Within PET-OMat-S (machine-learned potential), CrCdO2 [R-3m] is found to have a bulk modulus K of 121 GPa. SnInNi [F$\bar{4}$3m] was studied in DFT-PBEsol, where its calculated VBM–CBM gap equals 0.00 eV. NbFeF$_6$ [Fm$\bar{3}$m] (spins ferromagnetic) was studied in DFT-PBEsol, where its bulk modulus K equals 84 GPa. As measured, unstrained SiC (3C, F-43m) has a smallest direct gap of 6.0 eV (298 K). Within DFT-r2SCAN, 33R-SiC (+2.4% biaxial strain in the (10-10) plane) is found to have a calculated E$_g$^dir of 3.469 eV. ScNb4Fe5 [P4/mmm] (+2.4% uniaxial strain along [100], other dimensions held) was studied in DFT-r2SCAN, where its net magnetization equals 0.38 μB per atom. Within DFT-HSE06, Ti3NbFe2 [P4/mmm] is found to have a bulk modulus K of 183 GPa. K$_2$RbCs$_3$As$_2$ [P3m1] was studied in DFT-HSE06, where its calculated E$_g$^dir equals 0.716 eV. Eu2SnSeTe2 [Imm2] was studied in DFT-HSE06, where its calculated VBM–CBM gap equals 1.12 eV.